Simulation summary

the reaction NH3* → NH2* + H* on Ni-terminated δ-Ni2Si(100) (axes b < a < c) was studied in harmonic transition-state theory on RPBE//rev-vdW-DF2, where its log10 of the forward rate coefficient in s⁻¹ at 200 °C equals -4.0, its log10 of the forward rate coefficient in s⁻¹ at 300 °C equals -1.2, its log10 of the forward rate coefficient in s⁻¹ at 400 °C equals 0.7, its 300 °C reverse rate constant per site at unit coverages, log10(k/s⁻¹) equals 1.6 and its log10 of the probability of reaction per surface impingement from the gas at 300 °C equals -10.0.